inverse spinel zinc orthostannate (No. 91), Cd_Zn defect, 4c Wyckoff site, 4 O neighbors, mean distance 1.99 Å by r²SCAN (remark: this charge state isn't settled) -> nearest-neighbour Cd–O distance, charge state +1 2.12 Å, off-center displacement of Cd (charge state +1) 0.03 Å
rhombohedral barium titanate, Cd_Ba defect by DD-RSH-CAM -> nearest-neighbour Cd–O distance, charge state +4 2.29 Å, off-center displacement of Cd (charge state +4) 0.69 Å, nearest-neighbour Cd–O distance, charge state +2 2.32 Å, off-center displacement of Cd (charge state +2) 0.53 Å, nearest-neighbour Cd–O distance, charge state 0 2.29 Å, off-center displacement of Cd (charge state 0) 0.60 Å